DFT results

Q: What does r2SCAN give for the Si_Ge–H_i center in Ge (charge-state-specific ground-state geometry)?
A: The lowest eigenvalue of the elastic dipole tensor in charge state -1, with the Fermi level at the VBM (positive for lattice expansion) is -1.0 eV, the intermediate principal component of the defect elastic dipole in charge state -1, Fermi energy at the valence-band maximum, positive for a defect that expands the host is 0.8 eV and the largest elastic dipole eigenvalue at charge -1, Fermi energy at the valence-band maximum (positive if the lattice expands) is 0.8 eV.

Task: estimate the r2SCAN result for the N_O–N_O center in baddeleyite (ZrO2) (charge-state-specific ground-state geometry) (remark: the spin is unsure; the supercell may bias an open shell's anisotropy; not checked against measurements).
Answer: lowest eigenvalue of the elastic dipole tensor in charge state +2, with the Fermi level at the VBM (positive for lattice expansion) 2.1 eV, intermediate principal component of the defect elastic dipole in charge state +2, Fermi energy at the valence-band maximum, positive for a defect that expands the host 5.2 eV and largest elastic dipole eigenvalue at charge +2, Fermi energy at the valence-band maximum (positive if the lattice expands) 10.8 eV